DFT results

When a F-on-O substitution adjacent to a Mg-on-Al substitution (F_O–Mg_Al) in θ-Al2O3 (charge +1, spin 1/2, on the O site with 3 Al at a mean 1.83 Å and the Al site with 6 O at a mean 1.93 Å, about C1 symmetry, nucleus: Al with 4 O at 1.73 to 1.83 Å, 1.83 Å from the atom with the most spin) is calculated with DD-PBE0 on HSE06 geometries (remark: HSE06, which gave the structure, may spread the hole too far), the quadrupole coupling eQVzz/h of ²⁷Al is 10.9 MHz and the net spin on the atom (in its Voronoi cell) is -0.003 electrons.
When a Sr-on-Al substitution (Sr_Al) in wurtzite AlN (charge +1, spin 1, about Cs symmetry, nucleus: Al with 4 N at 1.87 to 1.90 Å, 4.51 Å from the atom with the most spin, mean of 2 alike) is calculated with PBEsol on HSE06 geometries, the quadrupole coupling eQVzz/h of ²⁷Al is -2.37 MHz and the net spin on the atom (in its Voronoi cell) is 0.006 electrons.